Crystal & Symmetry & Case & Functional & Remark & Result \\
\hline
wurtzite gallium nitride & P6$_{3}$mc, hexagonal & N-N pair ($\mathrm{N_{i}}$–$\mathrm{N_{i}}$), charge +1, C1 symmetry, local vibrational mode: the 7th highest of 7, in a phonon gap & r2SCAN & - & share of the mode's kinetic energy (on a Ga 1.88 Å from the defect's N) 0.04 \\
zinc-blende AlAs & F-43m & O on As's site next to O on As's site, charge +2, C2v symmetry, local vibrational mode: the 10th highest of 10 found about its light atoms, in a phonon gap & r2SCAN & further local modes may be missing & share of the mode's kinetic energy (on an Al 1.90 Å from the defect's O) 0.19; share of the mode's kinetic energy (on an Al 1.94 Å from the defect's O, the highest in share of 4 such) 0.06; share of the mode's kinetic energy (on an Al 1.94 Å from the defect's O, the 2nd highest in share of 4 such) 0.06; share of the mode's kinetic energy (on the other of the defect's two O) 0.06; share of the mode's kinetic energy (on one of the defect's two O) 0.05; share of the mode's kinetic energy (on an Al 1.94 Å from the defect's O, the 3rd highest in share of 4 such) 0.05 \\
zinc-blende InP & F-43m & P on In's site next to P on In's site, charge +2, Cs symmetry, local vibrational mode: the highest of 12 found about its light atoms, shared by the defect's P and P & r2SCAN & the defect has a further local mode, which wasn't calculated; further local modes may be missing; may depend on the cell's size and k-points & share of the mode's kinetic energy (on the defect's P with the longer distance to its nearest P) 0.33; share of the mode's kinetic energy (on a P 2.25 Å from the defect's P, the higher in share of 2 such) 0.28; share of the mode's kinetic energy (on the defect's P with the shorter distance to its nearest P) 0.18; share of the mode's kinetic energy (on a P 2.25 Å from the defect's P, the lower in share of 2 such) 0.07; share of the mode's kinetic energy (on a P 2.29 Å from the defect's P, the higher in share of 2 such) 0.03; share of the mode's kinetic energy (on a P 2.29 Å from the defect's P, the lower in share of 2 such) 0.03 \\
4H-SiC & P63mc & C on Si's site next to vanadium (V, which isn't a vacancy) on Si's site, 4H polytype, charge -1, C1 symmetry, local vibrational mode: the 3rd highest of 5 found about its light atoms, mostly of atoms other than the defect's C, in a phonon gap & r2SCAN & the defect has a further local mode, which wasn't calculated & share of the mode's kinetic energy (on a C 1.69 Å from the defect's C) 0.16; share of the mode's kinetic energy (on a nearby C, the highest in share of 3 such) 0.13; share of the mode's kinetic energy (on a C 1.70 Å from the defect's C) 0.10; share of the mode's kinetic energy (on a C 1.61 Å from the defect's C) 0.08; share of the mode's kinetic energy (on the defect's C) 0.08; share of the mode's kinetic energy (on a nearby C, the 2nd highest in share of 3 such) 0.07 \\